DFT results

We ran RPA on RPBE's orbitals, for r2SCAN+rVV10's lowest face on La3 O1 Zr1 (Pm$\bar{3}$m, cubic) and found that its surface energy in the random phase approximation is 1.08 J/m².
When CsCl-type TiFe is calculated with RPA on RPBE's orbitals, for r2SCAN's lowest face, the surface energy in the random phase approximation is 2.85 J/m².
We ran RPA on RPBE's orbitals, for r2SCAN+rVV10's lowest face on alpha-LiMgP and found that its surface energy in the random phase approximation is 0.91 J/m².
We ran RPA on RPBE's orbitals, for r2SCAN+rVV10's lowest face on Cu3 Lu1 Pt2 (R3m, rhombohedral) and found that its surface energy in the random phase approximation is 1.75 J/m².
We ran RPA on RPBE's orbitals, for r2SCAN+rVV10's lowest face on ZrNbC2 (R-3m) and found that its surface energy in the random phase approximation is 1.91 J/m².
When Al2 Cu1 Nb1 (P4/mmm, tetragonal) is calculated with RPA on RPBE's orbitals, for r2SCAN's lowest face, the surface energy in the random phase approximation is 2.18 J/m².
We ran RPA on RPBE's orbitals, for r2SCAN's lowest face on ZrTa2N (P4/nmm) and found that its surface energy in the random phase approximation is 2.23 J/m².
We ran RPA on RPBE's orbitals, for r2SCAN+rVV10's lowest face on Ca2 O1 P2 Sr2 (I4/mmm, tetragonal) and found that its surface energy in the random phase approximation is 0.64 J/m².
When TiWB2 (Amm2) is calculated with RPA on RPBE's orbitals, for r2SCAN's lowest face, the surface energy in the random phase approximation is 3.57 J/m².
We ran RPA on RPBE's orbitals, for r2SCAN+rVV10's lowest face on Y3AlC (Pm-3m) and found that its surface energy in the random phase approximation is 1.34 J/m².
When sodium lutetium sulfide (R$\bar{3}$m, rhombohedral) is calculated with RPA on RPBE's orbitals, for r2SCAN+rVV10's lowest face, the surface energy in the random phase approximation is 0.59 J/m².
When YGa2 (P6/mmm) is calculated with RPA on RPBE's orbitals, for r2SCAN+rVV10's lowest face, the surface energy in the random phase approximation is 1.32 J/m².
When Ag1 Al1 V1 (P4/nmm, tetragonal) is calculated with RPA on RPBE's orbitals, for r2SCAN's lowest face, the surface energy in the random phase approximation is 1.48 J/m².
When rock-salt magnesium monosulfide is calculated with RPA on RPBE's orbitals, for r2SCAN+rVV10's lowest face, the surface energy in the random phase approximation is 0.58 J/m².
We ran RPA on RPBE's orbitals, for r2SCAN+rVV10's lowest face on lithium metagermanate (Cmc2$_1$, orthorhombic) and found that its surface energy in the random phase approximation is 0.70 J/m².
When rutile titanium(IV) oxide (P4$_2$/mnm, tetragonal) is calculated with RPA on RPBE's orbitals, for r2SCAN's lowest face, the surface energy in the random phase approximation is 0.85 J/m².